Calculated properties

Cs2CrF5 (space group P4/mmm)
functional: HSE06 with independent particles
Vd (HSE06 bands): 74.0
independent-particle optical dielectric constant from the HSE06 band structure: 2.16
HSE06 absorption coefficient at 193 nm: 0.086 per μm

MgZrO3 (space group R3c)
functional: HSE06 with independent particles
Vd (HSE06 bands): 44.7
independent-particle optical dielectric constant from the HSE06 band structure: 3.64
HSE06 absorption coefficient at 193 nm: 0 per μm

NiVF6 (space group R-3)
functional: HSE06 with independent particles
Vd (HSE06 bands): 25.0
independent-particle optical dielectric constant from the HSE06 band structure: 2.67
HSE06 absorption coefficient at 193 nm: 34.721 per μm

KSc2F7 (space group Cmmm)
functional: HSE06 with independent particles
Vd (HSE06 bands): 84.2
independent-particle optical dielectric constant from the HSE06 band structure: 2.15
HSE06 absorption coefficient at 193 nm: 0 per μm